Calculated properties

With PBE0@PBE, we obtain for Mo3WS3Te5 [Pm] a computed VBM–CBM gap of 1.82 eV.
With optB86b-vdW, we obtain for technetium(IV) oxide [P42/mnm] an E_form of -1.62 eV per atom. When TcO2 (monoclinic, P21/c) is measured, the formation enthalpy is -433 kJ/mol.
With DFT-LDA, we obtain for SnSb2Se2Te2 [R-3m] an average DOS within approximately ±0.2 eV of the Fermi level of 0.279 states/eV per atom, an isotropic shear modulus μ (Hill approximation) of 22.98 GPa, an E_Hill of 60.91 GPa, an elastic stiffness coefficient c11 of 83.69 GPa, an elastic stiffness coefficient c12 of 42.41 GPa and an elastic stiffness coefficient c13 of 48.75 GPa.
Calculations on Ag2CuAl [P4/mmm] (at 8 GPa) with MACE-MPA-0 (machine-learned potential) (remark: without LO-TO splitting) yield a highest optical phonon frequency at Γ of 276 cm⁻¹.
Calculations on TiPtS4 [P2/m] (at 4.5 GPa) with PBE+D3(BJ) yield a maximum first-shell bond length around titanium of 2.417 Å and a ΔV/V_0 of -7.923 %.
Calculations on Co2Ni3Si10 (cobalt nickel silicide) [R-3m] (+0.8% biaxial strain in the (0001) plane) with GGA-PBEsol yield a computed VBM–CBM gap of 0.00 eV.
Calculations on TiZrSi4 (titanium zirconium silicide) [Amm2] (on the lattice of TiVSi4) with r²SCAN yield an average DOS within approximately ±0.2 eV of the Fermi level of 0.189 states/eV per atom.
With GGA-PBEsol, we obtain for Sr2SnRuO6 (strontium tin ruthenium oxide) [I4/m] a crystal density of 6.451 g/cm^3, an average nearest-neighbour interatomic distance of 2.106 Å, an a-axis length of 5.582 Å, a cell parameter along the c axis of 8.112 Å and a mean distance d_avg of the 6 nearest atoms from the Sn site of 2.058 Å.
Calculations on a 2D sheet of iron diiodide (-1% uniaxial strain along a shortest lattice vector) with GGA-PBEsol yield a magnetic moment per atom of 1.33 μB per atom.
With r²SCAN, we obtain for Ta4Ru2N3 (tantalum ruthenium nitride) [C2/m] a min. Ru–1NN distance of 2.172 Å and a maximum first-shell bond length around ruthenium of 2.217 Å.
With r²SCAN, we obtain for Ag2CuSn [P21/m] (-0.75% biaxial strain in the (010) plane) an average DOS within approximately ±0.2 eV of the Fermi level of 0.242 states/eV per atom, an E_strain of 0.761 meV/atom and a ⟨σ_∥⟩ (tension positive) of -0.885 GPa.
Calculations on Ba2CoTaO6 (barium cobalt tantalum oxide) [P4/mmm] with SevenNet-l3i5 (machine-learned potential) yield a lowest optical phonon frequency at Γ (imaginary shown as negative) of -75.25 cm⁻¹.
Calculations on cubic barium zirconium oxide (-2.4% uniaxial strain along [111]) with GGA-PBEsol yield an a-axis length of 4.176 Å, a crystal density of 6.309 g/cm^3, an average nearest-neighbour interatomic distance of 2.255 Å, a min. Zr–1NN distance of 2.088 Å, a maximum first-shell bond length around zirconium of 2.088 Å and a mean transverse normal strain of 0.671 %. When unstrained BaZrO3 (cubic perovskite, Pm-3m) is measured, a = 4.193 Å. When unstrained BaZrO3 (perovskite type, Pm-3m) is measured, the density is 6.232 g/cm³ (X-ray cell volume).
With GGA-PBEsol, we obtain for Cd2HfTiO6 [R3] a computed lowest direct band-gap energy E_dir of 2.443 eV.
With r²SCAN, we obtain for intermetallic Sr2ZnBi2 [Ibam] (+1.2% uniaxial strain along [001]) (remark: doubtful) an average DOS within approximately ±0.2 eV of the Fermi level of 0.037 states/eV per atom.
With PBE+D3(BJ), we obtain for WMo3Se8 (tungsten molybdenum selenide) [P-6m2] (+0.5% uniaxial strain along [1-100]) a lowest optical phonon frequency at Γ (imaginary shown as negative) of 19.41 cm⁻¹ and an average ε_∞ of 14.03.
With GGA-PBE, we obtain for Pb2BiTaO6 (lead bismuth tantalum oxide) [P4/mmm] (at 6 GPa) an a-axis length of 4.206 Å, a cell parameter along the c axis of 8.443 Å, a crystal density of 10.01 g/cm^3, an average nearest-neighbour interatomic distance of 2.221 Å, a min. Bi–1NN distance of 2.103 Å and a maximum first-shell bond length around bismuth of 2.291 Å.
Calculations on CuAu-ordered InGaP2 (at 1.5 GPa) with MACE-MPA-0 (machine-learned potential) yield an average volume per atom of 23.3 Å³/atom.
With HSE06@PBE, we obtain for hexagonal boron nitride (+1% uniaxial strain along [1-100]) a computed VBM–CBM gap of 4.76 eV. In the lab, unstrained BN (hexagonal, P63/mmc) shows a band gap of 6.4 eV (approximate).
With GGA-PBE, we obtain for Cu3HgC (copper mercury carbide) [Pm-3m] (+2.4% biaxial strain in the (001) plane, other dimensions held) (remark: without LO-TO splitting) a highest optical phonon frequency at Γ of 547 cm⁻¹.
With HSE03, we obtain for MnNiP2S6 [C2] a magnetic moment per atom of 0.30 μB per atom.
With PBE+D3, we obtain for Si2GeC [Cm] an average volume per atom of 15.2 Å³/atom.
Calculations on Li2TaNbO6 (lithium tantalum niobium oxide) [R-3] with GGA-PBEsol yield an effective mass of electrons of 0.60 mₑ.
With GGA-PBE, we obtain for RuCo2PtSi8 [P4/mmm] an average DOS within approximately ±0.4 eV of the Fermi level of 0.334 states/eV per atom.